Al9Ru2 (P21/c, monoclinic) by DFT (r2SCAN) => B0 102 GPa
Ag3Zn2 (I4/mmm, tetragonal) by DFT (r2SCAN) => B0 106 GPa
CaLa2Se4Sr (P2/m, monoclinic) by r2SCAN+rVV10 => B0 62 GPa
BaCu2SSe3Sn (P1, triclinic) by r2SCAN+rVV10 => B0 38 GPa
PTe5Y6 (C2/m, monoclinic) by r2SCAN+rVV10 => B0 66 GPa
Ga4Ir5Zn (P4/mmm, tetragonal) by DFT (r2SCAN) => B0 245 GPa
LaMgSn6 (P4/mmm, tetragonal) by DFT (r2SCAN) => B0 56 GPa
Cs6K3AlSb4 (P63/mmc) by r2SCAN+rVV10 => B0 16 GPa
C3ScW2Y (Cm, monoclinic) by DFT (r2SCAN) => B0 182 GPa
CaFeP2O7 (P-1) by r2SCAN+U => B0 78 GPa
C4Sc5Zr (C2/m, monoclinic) by DFT (r2SCAN) => B0 118 GPa
B3MoV (Cmcm, orthorhombic) by DFT (r2SCAN) => B0 308 GPa
NaO6Se2Y (Pna21, orthorhombic) by DFT (r2SCAN) => B0 40 GPa
LuPtGe (Pnma) by DFT (r2SCAN) => B0 141 GPa
α-Fe6Ga5 by DFT (r2SCAN) => B0 135 GPa
CrMg30O32Zn (P4/mmm, tetragonal) by r2SCAN+U => B0 167 GPa